Calculated properties

copper monoxide (P4₂/mmc, #131), (101) facet, 5.0 Å thick film by r2SCAN+D3(BJ) => E_vac − EF 5.67 eV [experiment: CuO (tenorite, C2/c): work function 5.3 eV]
beta-tin-type indium monoantimonide, (100) facet, 5.8 Å thick film by PW91 => E_vac − EF 4.49 eV [experiment: InSb (zinc blende, F-43m): work function 4.77 eV]